Compound & Space group & Theory & Volume [Å³/atom] \\
\hline
tetragonal Ta2NiBe2 & P4/mbm & LDA & 11.9 \\
trigonal TbPd2AgIn2 & P-3m1 & PBE & 20.4 \\
orthorhombic CrTiV3N5 & Amm2 & PBE & 8.7 \\
RbKSe & F-43m & r²SCAN+rVV10 & 39.8 \\
orthorhombic RbErZnTe3 & Cmcm & r2SCAN & 34.6 \\
LuUF6 & P21/m & r2SCAN & 12.9 \\
orthorhombic bismuth cobaltite & Pbcm & r²SCAN+U & 13.2 \\
tetragonal Ti2NbH2 & I4/mmm & r²SCAN+D3 & 11.0 \\